Calculated properties

hydroxylated alpha-Al<sub>2</sub>O<sub>3</sub> (0001) carrying 15.3 × 10¹⁴ bridging OH/cm², band of the bend of OH bonded to two Al (the 4th highest in wavenumber of 4 such; 4 modes per cell) at the reacting site before the step O-H* + O-MoF5* → (O)2MoF4* + HF (earlier: MoF6 binds at O-H and loses F as HF), simulation cell of 1.4 nm² by r2SCAN+rVV10 (remark: not checked against measurements; less sure, as it couples to atoms that were held) -> IR intensity per cell with the field normal to the surface 61 km/mol